Within HSE06, MnFe5 [F-43m] (at 5 GPa) (remark: doubtful: the run may have ended in a false, metastable or unconverged electronic or spin state) is found to have a softest optical mode frequency at q = 0 (negative if unstable) of -128.8 1/cm.